Computed values

When monoclinic P21/c HfO2 with 18.8% cation-site Y doping and 4.69% of O sites vacant for charge compensation (stress-free, Hf26Y6O61 SQS supercell, one configuration) is calculated with HSE06 on r²SCAN+rVV10 geometries (remark: not checked against measurements; the polar phase is strongly distorted), the HOMO offset relative to the polar orthorhombic Pca2_1 phase, with levels aligned at the anions is -0.05 eV and the conduction band minimum relative to that of the polar Pca21 phase (aligned at the anions) is -0.20 eV.
We ran optB88-vdW//rev-vdW-DF2 on Ta(NH2)F2 adsorbed on the N-terminated (10-11) surface of ε-TaN (remark: the same calculation in rev-vdW-DF2 missed its lab check) and found that its formation energy relative to Ta(s), HF(g), NH3(g) and H2(g) is -5.62 eV.